{"formula": "Ba₂HfTcO₆", "sg": "Fm-3m", "xc": "DFT (r2SCAN)", "mean Bader charge (Ba) [e]": 1.58, "mean Bader charge (Hf) [e]": 2.64, "mean Bader charge (Tc) [e]": 2.12, "mean Bader charge (O) [e]": -1.32}
{"formula": "Pd₂Ag₉Au", "sg": "P-1", "xc": "DFT (r2SCAN)", "states at Fermi level with spin-orbit coupling [per eV per atom]": 0.29}
{"formula": "RbZn₄Sb₃O₁₂", "sg": "R3", "xc": "DFT (r2SCAN)", "formation energy [eV/atom]": -1.67}
{"formula": "YRhCuAu", "sg": "Pmmm", "xc": "DFT (r2SCAN)", "reflectance (450 nm) [%]": 58, "reflectance (550 nm) [%]": 59, "reflectance (633 nm) [%]": 59, "reflectance (650 nm) [%]": 59}
{"formula": "C22H22N4NiO4", "sg": "P-1", "xc": "r²SCAN+rVV10", "other spins edge below the valence band top [eV]": 0.34, "other spins edge above the conduction band bottom [eV]": 0.03}
{"formula": "Fe₂MoAl", "sg": "Fm-3m", "xc": "DFT (r2SCAN)", "colour CIELAB (L*)": 79, "colour CIELAB (a*)": 2, "colour CIELAB (b*)": -3, "colour CIELAB (C*)": 4}
{"formula": "Hf₂Ga₂Al₃", "sg": "C2/m", "xc": "DFT (r2SCAN)", "states at Fermi level with spin-orbit coupling [per eV per atom]": 0.25}
{"formula": "La₄Bi₂N", "sg": "I4/mmm", "xc": "r²SCAN+rVV10", "mean interband ε2 from 800 to 2500 nm": 15}
{"formula": "PaTcO₅", "sg": "C2/c", "xc": "DFT (r2SCAN)", "electrons per atom (filled shells, Pa 6d)": 1.5, "band centre from the Fermi level (filled shells, Pa 6d) [eV]": -4.54, "electrons per atom (filled shells, Pa 5f)": 1.5, "band centre from the Fermi level (filled shells, Pa 5f) [eV]": -3.23, "electrons per atom (filled shells, Tc 4d)": 4.5, "band centre from the Fermi level (filled shells, Tc 4d) [eV]": -4.46}
{"formula": "Sc3Cu8Ag", "sg": "P3m1", "xc": "DFT (r2SCAN)", "electrons per atom (filled shells, Sc 3d)": 1.9, "band centre from the Fermi level (filled shells, Sc 3d) [eV]": -2.15, "electrons per atom (filled shells, Cu 3d)": 9.7, "band centre from the Fermi level (filled shells, Cu 3d) [eV]": -3.27, "electrons per atom (filled shells, Ag 4d)": 9.8, "band centre from the Fermi level (filled shells, Ag 4d) [eV]": -5.23}
{"formula": "L12 TmTl₃", "xc": "DFT (r2SCAN)", "states at the Fermi level [per eV per atom]": 0.47}
{"formula": "LaPt₄Sn₁₂", "sg": "Im-3", "xc": "DFT (r2SCAN)", "electrons per atom (filled shells, Sn 5s)": 1.5, "band centre from the Fermi level (filled shells, Sn 5s) [eV]": -7.11, "electrons per atom (filled shells, Sn 5p)": 2.5, "band centre from the Fermi level (filled shells, Sn 5p) [eV]": -2.92}
{"formula": "LaTi₂Co₂", "sg": "I4/mmm", "xc": "DFT (r2SCAN)", "formation energy [eV/atom]": -0.09}
{"formula": "CePa₄O₁₀", "sg": "I4/mmm", "xc": "DFT (r2SCAN)", "states at Fermi level with spin-orbit coupling [per eV per atom]": 0.82}
{"formula": "Ba₄AlNbO₈", "sg": "Cmmm", "xc": "hybrid DFT (HSE06)", "calculated band gap [eV]": 4.13}
{"formula": "Cd₃(TeO₃)₂Cl₂", "sg": "C2/m", "xc": "r²SCAN+rVV10", "hole mass (along b) [m_e]": 0.95, "hole mass (at 5° from [10−1]) [m_e]": 1.1, "hole mass (at 22° from the normal to the ab plane) [m_e]": 2.4}